We ran r²SCAN on Er2O2Se (space group P-3m1) and found that its average volume of erbium atoms by Bader partitioning is 13.5 Å³, its average volume of oxygen atoms by Bader partitioning is 13.8 Å³ and its average volume of selenium atoms by Bader partitioning is 28.6 Å³.